First-principles data

According to HSE06 ΔSCF on r2SCAN geometries, Cl on C's site next to P on Si's site in 4H-SiC [P63mc] (4H polytype, charge +2, on the C site with 4 Si at 1.89 Å and the Si site with 4 C at 1.89 to 1.90 Å, atom: P with 3 C at 1.80 to 1.81 Å and 2 Si at 2.42 to 2.44 Å, part of the defect) (remark: such values missed their lab check, which had only other elements) has a P 2p core-level shift with respect to P_Si in the +1 charge state of -1.67 eV.